crystal, space group, case, method, remark, surface energy γ [J/m2]
BaCu2SnS4, P3_121, (11-20) facet, r2SCAN+rVV10, may be polar, 0.69
Pd3Pb2Sb, P6_3/mmc, (11-20) facet, r2SCAN+rVV10, -, 1.08